Computed values

RhNb3 (space group Pm-3n, cubic), [110] axis strained uniaxially by +1% by DFT (PBEsol) (remark: without LO-TO splitting) => highest zone-center phonon 281 cm⁻¹